[PET-MAD-S 1.6+D3(BJ) (machine-learned potential)] InB₃N₂As₂ (Pmm2, #25): frequency of the lowest Γ-point optical mode (negative values denote imaginary frequencies) = -431.0 cm-1
[DFT (PBEsol)] Zr₅Ru₄In (P4/mmm, #123), -1.2% [100] uniaxial strain: computed Eg = 0.00 eV
[PBEsol+U] Sr₂LuFeO₆ (Fm3̄m, #225): total magnetic moment per atom = 0.30 μB/atom
[DFT (PBEsol)] Rh₂Co₃ (Fmmm, #69), under 5 GPa pressure: volume per atom = 11.9 Å³ per atom